[r²SCAN] B-decorated Σ5 (310)[001] symmetric tilt GB in face-centred cubic Rh, segregant areal density 1.09 nm^-2 (remark: this method missed its lab check): ΔE_seg of the lowest-energy segregation site vs. the most stable bulk Rh site (negative = favourable) = -1.08 eV